| Formula | Space group | System | Functional | ΔV/V0 [%] |
|---|---|---|---|---|
| PbSnZnSe3 | I4mm | at 4 GPa | DFT (r2SCAN) | -7.770 |
| Pb4SnSe5 | R-3m | at 4.5 GPa | hybrid DFT (HSE06) | -7.236 |
| arsenic(III) chloride | R-3 | at 4 GPa | HSE06+D3 | -30.15 |
| CS14 | R-3m | at 0.5 GPa | HSE06+D3 | -6.775 |
| Hf3SSeTe4 | P3m1 | at 8 GPa | r2SCAN+D3(BJ) | -15.52 |
| Zr2TiVS8 | P-3m1 | at 2 GPa | r2SCAN+D3(BJ) | -4.660 |
| barium fluoride | P63/mmc | at 16 GPa | DFT (r2SCAN) | -15.23 |
| CoCuIn | I4mm | at 8 GPa | DFT (r2SCAN) | -4.709 |